First-principles data

Within r²SCAN-L, Pt1 W1 Zr6 [I4/mmm, #139] is found to have a formation energy from the elements of -0.19 eV/atom.
Al3 Mn4 Si1 [P4/mmm, #123] (+0.75% (001) biaxial strain) was studied in MACE-MPA-0 (machine-learned potential) (remark: doubtful: it relaxed to a cell whose proportions differ from the given one's by over 8%), where its lowest zone-centre optic mode frequency (negative when imaginary) equals 98.05 cm^-1.
In1 Pt2 Sr1 Ti1 [I4̄m2, #119] was studied in WC, where its density of states within about 0.2 eV of the Fermi energy equals 1.052 states/eV per atom.
RbCoF6 [R-3m] (on the lattice of RbIrF6) was studied in HSEsol, where its calculated band gap equals 2.77 eV.
S1 Se1 Sn3 [Cmcm, #63] was studied in PET-OMat-S (machine-learned potential), where its cell volume per atom equals 27.1 Å³/atom.
B1 Pt1 [P3̄m1, #164] was studied in MS0, where its density of states within about 0.2 eV of the Fermi energy equals 0.087 states/eV per atom.
Within LDA, half-Heusler ZrRhSb (keeping the NbRhSb lattice) is found to have a calculated band gap of 1.33 eV.
MgZn5Te6 [P3m1] (+1.6% biaxial strain in the (10-10) plane) was studied in GW (G₀W₀@PBEsol), where its calculated lowest direct band-gap energy E_dir equals 2.009 eV.
F1 H1 S1 [P2₁2₁2₁, #19] was studied in rVV10 (remark: doubtful: it relaxed to a cell whose proportions differ from the given one's by over 8%), where its cell volume per atom equals 12.3 Å³/atom.
Within optPBE-vdW, Pb3 S2 Se2 Sn1 [Cmmm, #65] (under 6 GPa) is found to have a cell volume per atom of 25.8 Å³/atom.
Within TM, Nb1 S6 Ta2 W1 [R3, #146] is found to have a formation energy from the elements of -0.86 eV/atom.
Within r²SCAN+SOC, AgAl5 [P4/mmm] is found to have a cell volume per atom of 16.1 Å³/atom.